First-principles data

FeIr in R-3m by r²SCAN → maximum atom-resolved spin moment 2.947 Bohr magnetons